rubidium copper selenide (RbCu4Se3) in #123, (1 0 2) surface plane
functional: r2SCAN
surface energy: 0.24 J/m2

rubidium zirconium arsenide (Rb2ZrAs2) in #72, (0 1 0) surface plane
functional: r2SCAN
surface energy: 0.20 J/m2